Computed values

* La4O in No. 221: r²SCAN formation energy -1.20 eV/atom
* Na3BaCa2P2Sb in No. 38: r²SCAN formation energy -0.94 eV/atom
* Heusler ScPd2Sn in Fm-3m: TM (remark: doubtful: it includes the strain energy of another functional's geometry) formation energy -0.93 eV/atom
* BaCaZnSn in F-43m: optB88-vdW formation energy -0.54 eV/atom
* ordered Mg0.5Hg0.5S in No. 31: HSE06 formation energy -0.85 eV/atom
* SrAgAsO4 in No. 63: MACE-MPA-0 (machine-learned potential) formation energy -1.78 eV/atom
* AlIn2AuO6 in P-1: MACE-MPA-0 (machine-learned potential) formation energy -1.61 eV/atom
* InGa2P2Sb in No. 8: r²SCAN formation energy -0.35 eV/atom